[r2SCAN] Er2Te4SO14 (space group P-1, no. 2): electron occupation of the 5d subshell per erbium atom = 1.1, centroid of the occupied Er 5d PDOS (E_VBM = 0) = -3.25 eV, electron occupation of the 5s subshell per tellurium atom = 1.4, centroid of the occupied Te 5s PDOS (E_VBM = 0) = -7.88 eV, electron occupation of the 5p subshell per tellurium atom = 1.9, centroid of the occupied Te 5p PDOS (E_VBM = 0) = -4.09 eV
[r2SCAN+rVV10] Ba3AsBr2 (space group Immm): electron occupation of the 5p subshell per barium atom = 5.9, occupied Ba 5p band centre relative to EF = -14.83 eV, electron occupation of the 4s subshell per arsenic atom = 1.8, occupied As 4s band centre relative to EF = -10.13 eV, electron occupation of the 4p subshell per arsenic atom = 5.0, occupied As 4p band centre relative to EF = -2.23 eV
[r2SCAN] Cu2CdMnS4 (space group I-42m, no. 121): electron occupation of the 3p subshell per sulfur atom = 5.0, occupied S 3p band centre relative to EF = -3.36 eV
[r2SCAN] La5O4(TeO3)2Cl3 (space group C2/m, no. 12): electron occupation of the 5p subshell per tellurium atom = 1.9, centroid of the occupied Te 5p PDOS (E_VBM = 0) = -4.12 eV, electron occupation of the 3p subshell per chlorine atom = 5.5, centroid of the occupied Cl 3p PDOS (E_VBM = 0) = -1.46 eV, electron occupation of the 2p subshell per oxygen atom = 4.8, centroid of the occupied O 2p PDOS (E_VBM = 0) = -1.79 eV